- orthorhombic MgAs2 (space group Cmce), using the MgP2 cell parameters: r2SCAN Debye temperature Θ_D from the average sound velocity 394.5 K
- monoclinic Al2Ga2NP3 (space group Cm): PET-OMat-S (machine-learned potential) min. optical phonon freq. at Γ (imag. as negative) 87.41 1/cm
- monoclinic NbCrSr2O6 (space group C2/m), ferromagnetic (110) planes stacked antiferromagnetically: PBEsol magnetic moment per atom 0.00 μ_B/atom
- Ir2PbB2 (space group I4/mmm): HSE06 calculated band-gap energy 0.00 eV